Formula, Space group, Case, Functional, Remark, Result
H2O + Si(OH)3(OAs(OH)2) → As(OH)3 + Si(OH)4 (in water), -, "non-ionized species at 1 mol·L⁻¹ in pure water, solvent not modeled explicitly", ωB97M-V/SMD//B3LYP-D4, checked against only a few measurements, free-energy change ΔG from reactants to products at 25 °C -7.1 kJ mol⁻¹; ΔE_rxn (electronic) 17.4 kJ mol⁻¹
gas-phase dissociative ionization e⁻ + GeMe2I2 → GeMe2I⁺ + I + 2 e⁻, -, -, ωB97M-V//ωB97X-D3(BJ), not checked against measurements, thermochemical reaction threshold ΔE(0 K) 9.59 eV
amorphous In-Ga-O with In:Ga = 2:1, -, "O atom (bonded to 2 In and 1 Ga; 3.74 Å from the defect) at an O vacancy (charge +2; the missing O was bonded to 1 In and 2 Ga; nearest metals Ga at 2.3 Å, Ga at 2.4 Å, In at 2.4 Å, Ga at 3.1 Å and Ga at 3.1 Å)", LAK on r²SCAN geometries, such values missed their lab check; a learned potential made the glass; the structure isn't a minimum in HSE06; includes a lasting rearrangement of the glass, ¹⁷O NMR quadrupolar coupling parameter C_Q 2.96 MHz
organosilicate glass (SiCOH) with 25% of the bridging O atoms replaced by CH2 (Si32C16O48H32 supercell), -, one CH4 molecule, transition-state theory on PBE0-D3(BJ) on r²SCAN+rVV10 geometries, "not checked against measurements; the glass is a bond-switching model; uncertain by an order of magnitude or more; a real film may be far more permeable; in some cells one of the path's saddles is unconfirmed, so the barrier may be too low", common logarithm of the infinite-dilution permeability in mol m⁻¹ s⁻¹ Pa⁻¹ at T = 25 °C (median of 5 supercells) -30.2; common logarithm of the infinite-dilution permeability in mol m⁻¹ s⁻¹ Pa⁻¹ at T = 200 °C (median of 5 supercells) -24.4; common logarithm of the infinite-dilution permeability in mol m⁻¹ s⁻¹ Pa⁻¹ at T = 400 °C (median of 5 supercells) -21.4
gas-phase DEA pathway from AuCl(C2H4) to Cl plus an Au(C2H4)⁻ ion consisting of weakly bound subunits, -, -, B2GP-PLYP-D3(BJ)//ωB97X-D3(BJ), not checked against measurements, thermochemical reaction threshold ΔE(0 K) 2.67 eV
corundum (alumina), -, "Mo_{i}, lowest-energy configuration for each charge state", HSE, the supercell may bias an open shell's anisotropy; not checked against measurements, "hydrostatic strain-induced shift in formation energy for charge state q = +2 at ΔV/V = -1.5%, with E_F at the valence band maximum 474 meV; hydrostatic strain-induced shift in formation energy for charge state q = +2 at ΔV/V = +1.5%, with E_F at the valence band maximum -462 meV; change in defect formation energy at -2% biaxial strain in the (001) plane for charge state +2, with the Fermi level at the VBM 976 meV; change in defect formation energy at +2% biaxial strain in the (001) plane for charge state +2, with the Fermi level at the VBM -502 meV; change in defect formation energy at -1% strain under uniaxial stress along [100] for charge state +2, most favorable orientation, Fermi level at the VBM 169 meV; change in defect formation energy at +1% strain under uniaxial stress along [100] for charge state +2, most favorable orientation, Fermi level at the VBM -94 meV"
HfSiO4 (amorphous), -, "one He atom, at one cell's limiting aperture, a ring window of 4 Hf, 2 Si and 6 O atoms, centered 2 Å from the closest atom of the undeformed glass, nearest contact He–O 2.29 Å", transition-state theory on r²SCAN+rVV10, not checked against measurements; a learned potential made the glass; uncertain by an order of magnitude or more; a real film may be far more permeable, "log10 permeability coefficient (mol m⁻¹ s⁻¹ Pa⁻¹) for that cell at 25 °C, dilute gas -18.5; log10 permeability coefficient (mol m⁻¹ s⁻¹ Pa⁻¹) for that cell at 200 °C, dilute gas -16.5; log10 permeability coefficient (mol m⁻¹ s⁻¹ Pa⁻¹) for that cell at 400 °C, dilute gas -15.5; log10 permeability coefficient (mol m⁻¹ s⁻¹ Pa⁻¹) for that cell at 900 °C, dilute gas -14.4"
the reaction CH3C(O)CHC(CH2)O* → CH2C(O)CHC(CH2)O* + H* on Rh(211), -, -, harmonic transition-state theory on r²SCAN+rVV10//rev-vdW-DF2, the same calculation in rev-vdW-DF2 missed its lab check on barriers; the slab's lower magnetic state isn't used, log10 k_f(200 °C) in s⁻¹ 8.8; log10 k_f(300 °C) in s⁻¹ 9.5; log10 k_f(400 °C) in s⁻¹ 9.9; log10 of the reverse reaction rate per site in s⁻¹ at unit coverages and 300 °C 5.6
cubic BAs, F-43m, "substitutional Zn impurity at the B site, charge -1, no free-carrier scattering, 1e20 defects/cm³", HSE06 (partly with r²SCAN force constants) + T-matrix and Boltzmann transport, the same calculation in r2SCAN missed its lab check on dopants that give free carriers, lattice thermal conductivity at 300 K with defect scattering from the mass difference only 284 W/(m·K); LTC at 300 K with the defect modelled solely by changes in interatomic force constants 212 W/(m·K)
CH2CHCCH* on Al/Ir-terminated IrAl(110), -, -, r²SCAN+rVV10//rev-vdW-DF2, the same calculation in rev-vdW-DF2 missed its lab check, binding energy to the surface (negative if bound) -3.34 eV; formation energy ΔE_f with respect to gaseous CH4 and H2 4.28 eV
aqueous-phase Sn(OH)3-OSi(OH)3, -, "bond at the dash intact, prior to any attack", B3LYP-D4/C-PCM, -, distance between the central Sn and the leaving O 1.978 Å
two-atom system of uncharged Ca and Sc in free space, -, "lowest state found, referenced to the free atoms", scalar-relativistic LDA, not checked against measurements, energy relative to the separated atoms at R = 1.8 Å 2.773 eV; energy relative to the separated atoms at R = 2 Å 0.887 eV; energy relative to the separated atoms at R = 2.2 Å 0.056 eV; energy relative to the separated atoms at R = 2.4 Å -0.360 eV; energy relative to the separated atoms at R = 2.6 Å -0.627 eV; energy relative to the separated atoms at R = 2.8 Å -0.785 eV
amorphous In2O3, -, "O atom (neighbours In at 2.15 Å (which has 5 O), In at 2.16 Å (6 O), In at 2.31 Å (6 O), In at 2.37 Å (5 O); 2.53 Å from the defect) at interstitial H (charge -1; as H on metal; nearest metals In at 1.9 Å, In at 2.0 Å, In at 2.9 Å, In at 3.0 Å and In at 3.2 Å)", r²SCAN, such values missed their lab check; a learned potential made the glass; usually not the lowest form at this charge, ¹⁷O NMR quadrupolar coupling parameter C_Q 3.13 MHz; η_Q 0.26
cubic diamond (carbon), -, "V_{C}, charge +1, spin 1/2, about C2v symmetry, nucleus: C with 4 C at 1.54 to 1.56 Å, 2.42 Å from the atom with the most spin, mean of 4 alike", HSE, -, "isotropic ¹³C hyperfine coupling constant 24.7 MHz; dipolar part of the ¹³C hyperfine interaction, (A∥ − A_iso)/2 3.76 MHz; net spin within the atom's Voronoi cell 0.029 electrons; s-projected spin magnetization within the atom's PAW sphere 0.004 electrons; l = 1 component of the spin population in the atom's PAW sphere 0.018 electrons"
gas-phase dissociative ionization e⁻ + Al(iPr)Cl2 → Al(iPr)Cl + Cl⁺ + 2 e⁻, -, -, CCSD(T)//ωB97X-D3(BJ), not checked against measurements, thermochemical reaction threshold ΔE(0 K) 17.98 eV
aqueous-phase reaction between CH3C(O)OOH and GeH2(GeH3)2 forming CH3COOH and GeH2(GeH3)(OGeH3), -, "non-ionized species at 1 mol·L⁻¹ in pure water, solvent not modeled explicitly", LC-ωPBE-D3(BJ)/SMD//B3LYP-D4, checked against only a few measurements, free-energy change ΔG from reactants to products at 25 °C -344.0 kJ mol⁻¹